crystal	system	functional	remark	result
amorphous In-Ga-O with In:Ga = 1:5	H atom (of a hydroxyl; nearest O at 1.004 and 1.58 Å; its O has Ga at 1.88 Å (which has 5 O), Ga at 1.95 Å (6 O)) at interstitial H (charge -1; as a hydroxyl; nearest metals Ga at 2.3 Å, Ga at 2.4 Å, In at 2.6 Å, Ga at 2.8 Å and Ga at 3.0 Å)	HSE06 on r2SCAN geometries	such values missed their lab check, which had only other elements; a learned potential made the glass; metals trap two of the electrons, and in HSE06 such forms are almost never as stable as charge +1	quadrupolar coupling C_Q(²H) 0.179 MHz; electric field gradient asymmetry parameter 0.08
splitting of W(CO)5* into W(CO)4* and CO* on the tetragonal WSi2(112) surface with silicon as the outermost layer	-	rev-vdW-DF2	this method puts whole depositions too far uphill	Δ_rE for separately adsorbed species -0.48 eV
reaction 6 Al(CH3CH(CH2)CH3)3(g) + 1/2 [ScI3]2(g) → Al3Sc(s) + 3 Al(CH3CH(CH2)CH3)2I(g) + 12 CH3C(CH2)CH3(g) + 6 H2(g)	-	optB88-vdW//rev-vdW-DF2	this method missed its lab check, putting depositions too far uphill	reaction energy (electronic) 8.64 eV; reaction Gibbs energy at 200 °C with all gaseous species at partial pressures of 1 bar -3.34 eV; reaction Gibbs energy at 300 °C with all gaseous species at partial pressures of 1 bar -5.47 eV; reaction Gibbs energy at 400 °C with all gaseous species at partial pressures of 1 bar -7.61 eV
hydroxylated wurtzite-structure ZnO(0001) with 5.6 bridging OH per nm², following replacement of 0.9 OH per nm² with Cl	reaction OH(surface) + 1/2 Cl2(g) → Cl(surface) + 1/2 O2(g) + 1/2 H2(g), 1.08 nm² supercell	rev-vdW-DF2//r2SCAN+rVV10	not checked against measurements; a rebuilt layer, which a real surface needn't reach; the polar slab has an unscreened field	mean energy of reaction for building up this coverage from zero 0.44 eV
D019 Al3Y	-	DFT-r2SCAN	not checked against measurements	total Fermi surface area, summed over both spins 17.0 Å⁻²; mean Fermi velocity v_F 7.13 ×10⁵ m/s; g(E_F), electronic density of states per atom at the Fermi level 0.318 states/(eV atom)
substitutional hafnium at the Zr site in the 180° polarization domain wall lying on (110) in Pca2_1 Hf0.5Zr0.5O2	with the tetragonal pattern reversed and the polar layers in register, cations ordered in planes that alternate along c, charge 0, defect at (0.5, 0, 0.5) of the non-polar parent's cell, one defect per 74 Å² of wall	r2SCAN+rVV10	-	distance from Hf to its nearest bonded neighbor at the lowest-energy domain-wall site 2.04 angstrom; Hf Bader charge at the energetically favored wall site 2.73 e; shortest bond length of Hf in the energetically favoured domain 2.03 angstrom; Bader charge on Hf in the energetically favoured domain 2.73 e
Re-segregated Mo(110)/Ru(0001) coincidence interface	A = 1.05 nm² per solute, coincidence lattice of 15:16 surface meshes, azimuthal rotation 24.7°, Ru strained by 3% and 0.9%	DFT-PBEsol	not checked against measurements; an idealized interface, with no sites tried inside the Ru	solute segregation energy to the lowest-energy site from a substitutional site in bulk Mo (negative if bound) -0.12 eV
amorphous Ta2O5 with 4.7 OH per 100 Å² of surface	reaction [C2H5O]* + Hf(NMe2)4 → NMe2* + [C2H5O]Hf(NMe2)3 (Hf(NMe2)4 = tetrakis(dimethylamido)hafnium) at a full inhibitor layer of ethanol (bound by EtOH + OH* → C2H5O* + H2O; 4.7 per nm²), surface cell area 1.27 nm²	r2SCAN+rVV10	not checked against measurements; from a constrained structure, not a true saddle; one patch of a glass that a learned potential made; the products lie above the transition state; the slab has a lower form	transition-state energy relative to the separated reactants -0.49 eV
amorphous mixed oxide of indium, gallium and zinc in the atomic proportions 1:3:2	O atom (neighbours Ga at 1.85 Å (which has 3 O), Zn at 1.91 Å (5 O), Ga at 2.15 Å (5 O), In at 2.28 Å (6 O); 3.18 Å from the defect) at an O vacancy holding one H (charge 0; as H on metal; the missing O was bonded to 2 Ga and 1 Zn; nearest metals Ga at 1.8 Å, Ga at 1.9 Å, Zn at 2.6 Å, Ga at 3.5 Å and Zn at 3.6 Å)	HSE06 on r2SCAN geometries	a learned potential made the glass; this form is never the stable one in HSE06	N_s↑ − N_s↓ in the atom's PAW sphere 0.006 electrons; p-electron spin moment of the atom within its PAW sphere 0.047 electrons
gas-phase reaction [Sn(OiPr)4]2 → 2 Sn(OiPr)4	-	a collision-limit estimate on PBE0-D3(BJ)	not checked against measurements	log10 k_∞ (s⁻¹), upper bound, 200 °C 6.5; log10 k_∞ (s⁻¹), upper bound, 300 °C 8.9; log10 k_∞ (s⁻¹), upper bound, 400 °C 10.5
Ru(chd)(CO)3 adsorbed on Ru(10-15)	chd: 1,3-cyclohexadiene	rev-vdW-DF2	this method missed its lab check on binding energies; some starts fell apart, so it may be short-lived	G_ads (harmonic), 10 Pa, 200 °C -2.46 eV; G_ads (harmonic), 10 Pa, 300 °C -2.11 eV; G_ads (harmonic), 10 Pa, 400 °C -1.77 eV
interstitial H near the interface of SiO2 on the polar faces of 4H-SiC	0.3 Å into the amorphous SiO2 from interface 2, the C face, (000-1), of 4H-SiC against SiO2, bonded to 1 C + 1 Si at charge +1, bonded to 1 Si at charge -1	DFT-HSE06	one site in one model; not converged with the cell's size; its depth differs with its charge; this method missed its lab check	defect effective U parameter centered on charge state 0 0.37 eV
amorphous form of InGaZnO4	O atom (neighbours Ga at 1.85 Å (which has 4 O), In at 2.05 Å (5 O), Zn at 2.09 Å (5 O); 2.68 Å from the defect) at an O vacancy (charge +2; the missing O was bonded to 1 In, 1 Ga and 1 Zn; nearest metals Ga at 2.3 Å, In at 2.5 Å, Zn at 2.7 Å, Ga at 2.7 Å and Ga at 3.2 Å)	LAK on r2SCAN geometries	such values missed their lab check; a learned potential made the glass	¹⁷O quadrupolar coupling constant C_Q 5.55 MHz; electric field gradient asymmetry parameter 0.43
3-layer stack of GaS in AbbA CaaC AccA stacking	atomic planes listed from the bottom, A/B/C for anions and a/b/c for cations	rev-vdW-DF2	not checked against measurements	a (fixed at the monolayer value) 3.600 angstrom; interlayer binding energy E_b per interface 15.81 meV/Å^2; ΔV (top vacuum − bottom vacuum) 16.4 mV; OOP 2D polarization (positive when pointing up) 0.145 pC/m
reaction NbO(NH2)2(g) + e⁻ → NbO(NH2)⁺(g) + NH2(g) + 2e⁻	-	PBE0-D3(BJ)//ωB97X-D3(BJ)	not checked against measurements	minimum energy thermochemically required for the reaction at 0 K 11.29 eV
C adatom layer on the Si-terminated (111) face of C54-type TiSi2	supercell area of 1.36 nm²	rev-vdW-DF2	not checked against measurements	E_form per adsorbate (mean, 0.7 nm⁻², reference states CH4(g), H2(g)) 1.65 eV; E_form per adsorbate (mean, 4.4 nm⁻², reference states CH4(g), H2(g)) 1.53 eV